YSc2In2N5 (space group Cm), +4.5% biaxial strain in the (001) plane, other dimensions held / GGA-PBEsol / energy relative to the unstrained cell: 61.21 meV/atom / mean in-plane stress, positive in tension: 15.62 GPa
cubic barium strontium iron oxide BaSrFe₂O₆ (space group Fm3̄m) / HSE12s / net moment: 0.80 μB/atom
hexagonal tin magnesium selenide SnMgSe₂ (space group P6₃mc) / BEEF-vdW / volume: 30.0 Å³/atom
trigonal Cd₂Zn₂SSe₃ (space group P3m1) / GGA-PBEsol / bulk modulus: 60 GPa
trigonal Mg₂Al₂Se₃Te₂ (space group P3̄m1) / r2SCAN+D3(BJ) / mean electron mass: 0.32 m_e
monoclinic NaAlP₂Se₆ (space group C2) / r2SCAN+D3(BJ)-ATM / volume: 24.4 Å³/atom
Co2VSi2 (space group I4/mmm) / PET-OMat-S (machine-learned potential) / elastic constant C44: 47.64 GPa / Poisson's ratio (Hill average): 0.353 / longitudinal speed of sound in a polycrystal: 6.713 km/s / transverse speed of sound in a polycrystal: 3.200 km/s / elastic Debye temperature: 461.7 K
tetragonal Ba₂GaO₃Br (space group P4/nmm), on the lattice of Ba2InO3Br / GGA-PBEsol (remark: without LO-TO splitting) / top optical phonon: 624 cm-1